r²SCAN run on Mo2CuC (P63/mmc), on the lattice of Nb2CuC finished: mean distance to the nearest neighbour = 2.300 Å, mean distance from the Mo site to its 3 nearest neighbours = 2.125 Å
HSE run on TaLuN2O (Pmc2_1), on the lattice of LaTaN2O finished: mean distance to the nearest neighbour = 2.040 Å, mean distance from the Lu site to its 6 nearest neighbours = 2.472 Å
r²SCAN run on GePtO4 (Cmmm), on the lattice of SnPtO4 finished: mean distance to the nearest neighbour = 2.012 Å, mean distance from the Ge site to its 6 nearest neighbours = 2.002 Å
r²SCAN run on CaSc2ZrO6 (R3), +3.6% shear strain between [11-20] and [0001] finished: mean distance to the nearest neighbour = 2.077 Å, shortest distance from O to its first shell of neighbours = 2.030 Å, longest distance from O to its first shell of neighbours = 2.510 Å
r²SCAN run on CoRhCaP2 (I-4m2), +3% shear strain between [110] and [001] finished: mean distance to the nearest neighbour = 2.442 Å, shortest distance from Rh to its first shell of neighbours = 2.309 Å, longest distance from Rh to its first shell of neighbours = 2.325 Å
r²SCAN run on Al2BaSe4 (Cccm), on the lattice of BaAl2S4 finished: mean distance to the nearest neighbour = 2.479 Å, mean distance from the Se site to its 2 nearest neighbours = 2.366 Å
GGA-PBEsol run on AgEuTeF (P4/nmm), on the lattice of EuAgSeF finished: mean distance to the nearest neighbour = 2.617 Å, mean distance from the Te site to its 4 nearest neighbours = 2.792 Å
r²SCAN run on TaIrGe (P-6m2), on the lattice of HfIrGe finished: mean distance to the nearest neighbour = 2.641 Å, mean distance from the Ta site to its 14 nearest neighbours = 2.943 Å
r²SCAN run on CMo2 (P-3m1), +1.5% biaxial strain in the (10-10) plane, other dimensions held finished: mean distance to the nearest neighbour = 2.118 Å, shortest distance from Mo to its first shell of neighbours = 2.118 Å, longest distance from Mo to its first shell of neighbours = 2.131 Å
r²SCAN+rVV10 run on Pb2CdAs2 (R-3m), on the lattice of CdSn2As2 finished: mean distance to the nearest neighbour = 2.798 Å, mean distance from the Pb site to its 3 nearest neighbours = 2.795 Å
r²SCAN run on CuAu-ordered Ga0.5Al0.5N (P-4m2), +1.12% shear strain between [100] and [001] finished: mean distance to the nearest neighbour = 1.903 Å, shortest distance from Al to its first shell of neighbours = 1.887 Å, longest distance from Al to its first shell of neighbours = 1.896 Å
r²SCAN run on CrTaC (P3m1) (remark: doubtful: the cells may be in different spin or electronic states, so their differences needn't come from the stated change) finished: mean distance to the nearest neighbour = 2.044 Å